Calculated properties

At the HSE06 level, NaN3 (C2/m) shows a calculated direct gap E_g^dir of 5.80 eV.